DFT results

PBEsol ΔSCF on r2SCAN+rVV10 geometries predicts that a surface W atom (bonded to H and 10 W, and to Si of the adsorbate; 0.1 Å above the adsorbate-free surface's top heavy atom; one of 2 alike) beside the adsorbed product of the step SiH3(NiPr2) → SiH3* + NiPr2* on bare (110)-oriented tungsten surface (coverage 0.88 per nm²) (remark: its lab check passed, but had no case like this; the product may have lower forms) has an E_B(W 4f7/2) (E_F = 0, calibrated to one experimental line) of 31.11 eV and a binding energy offset of the tungsten 4f7/2 photoemission peak from the substrate's own peak of -0.28 eV.